DFT results

Ba2SrReO6 (I4/m)
functional: DFT-PBEsol
net spin moment: 0.04 μB per atom